1. Pt₇ScCa₂P₃ (I4̄m2), neutral Pt-site vacancy (site 2 of 4), simulation box of 26 atoms: DFT (PBEsol) D(E) averaged from about 0.4 eV below to about 0.4 eV above EF 0.349 states/eV per atom